We ran r²SCAN+U on BaCu2O2 (I4_1/amd, no. 141) and found that its energy of formation is -1.57 eV per atom. When Li4RhAu6Si6 (Im-3m, no. 229) is calculated with r2SCAN, the energy of formation is -0.31 eV per atom. We ran HSE06 on RbCuS (P6_3/mmc, no. 194) and found that its energy of formation is -0.80 eV per atom. When ZrTiNb (P3m1, no. 156) is calculated with r2SCAN, the energy of formation is 0.10 eV per atom. When KZnN (P63/mmc) is calculated with r2SCAN, the energy of formation is -0.03 eV per atom. When zincblende ZnS is calculated with r²SCAN+rVV10, the energy of formation is -0.97 eV per atom. In the lab, it shows a formation enthalpy of -205.98 kJ/mol (sphalerite, 298.15 K). We ran r2SCAN on Zn6Mn5Ge2SiN14 (P1, no. 1) and found that its energy of formation is -0.36 eV per atom. When BeSnSb2 (I-42d, no. 122) is calculated with r²SCAN+rVV10, the energy of formation is -0.03 eV per atom. When GaSnSbO6 (P42nm) is calculated with r2SCAN, the energy of formation is -1.83 eV per atom. We ran r2SCAN on MnCoRhSi (F-43m) and found that its energy of formation is -0.59 eV per atom. When Mg3As2Te2Se4 (R-3m) is calculated with r²SCAN+rVV10, the energy of formation is -0.80 eV per atom. When AgCuGa2Se4 (I-4, no. 82) is calculated with r2SCAN, the energy of formation is -0.55 eV per atom. When SrLaZrTaO4N2 (P2_1, no. 4) is calculated with HSE06, the energy of formation is -2.71 eV per atom. When HfCuSi (Pnma, no. 62) is calculated with PBEsol, the energy of formation is -0.67 eV per atom. When InOBr (Pmmn, no. 59) is calculated with HSE06+D3, the energy of formation is -1.37 eV per atom. When LiZn5N4 (P-42m, no. 111) is calculated with r2SCAN, the energy of formation is 0.11 eV per atom. We ran r²SCAN+rVV10 on Lu3Se4 (I4/mmm, no. 139) and found that its energy of formation is -2.01 eV per atom. We ran optB86b-vdW on MoB2 (R-3m, no. 166) and found that its energy of formation is -0.35 eV per atom. Experiment gives MoB2 (phase not stated) a formation enthalpy of -23 kcal/mol, or -0.332 eV/atom (298 K). We ran PBEsol on cubic antiperovskite Ca3AuN and found that its energy of formation is -0.78 eV per atom. We ran r²SCAN+rVV10 on CuFe2P2N5 (Cmc21) and found that its energy of formation is -0.33 eV per atom. When MgAg7 (Fm-3m, no. 225) is calculated with revTPSS, the energy of formation is -0.07 eV per atom. When ScO (P-6m2) is calculated with r2SCAN, the energy of formation is -2.97 eV per atom. When CaB2O4-I is calculated with HSE06, the energy of formation is -2.81 eV per atom. When it is measured, the formation enthalpy is -2022.1 kJ/mol (298 K). We ran r²SCAN+rVV10 on ordered Rb0.75Na2.25Bi (Pm-3m, no. 221) and found that its energy of formation is -0.50 eV per atom.